Simulation summary

| Compound | Space group | Case | Theory | Result |
|---|---|---|---|---|
| CoNiGe2 | No. 31 | (0 1 0) facet, 10.7 Å thin film | RPBE | density of states within about 0.2 eV of the Fermi level 0.831 states/eV per atom |
| Heusler VCo2Sn | - | (1 1 0) facet, 8.4 Å thin film | DFT-PBEsol | density of states within about 0.2 eV of the Fermi level 0.865 states/eV per atom; spin polarisation near the Fermi level 4.22 %; largest spin moment on one atom 0.862 μB |
| NiFe | - | slab cut parallel to the (110) plane, ~9 Å thick ({100} of the parent cubic lattice), outermost Fe replaced by Mn | DFT-PBEsol | density of states within about 0.2 eV of the Fermi level 0.896 states/eV per atom; spin polarisation near the Fermi level -35.06 %; largest spin moment on one atom 3.716 μB |
| Ti3MoN2 | No. 44 | - | DFT-PBE | density of states within about 0.2 eV of the Fermi level 0.698 states/eV per atom |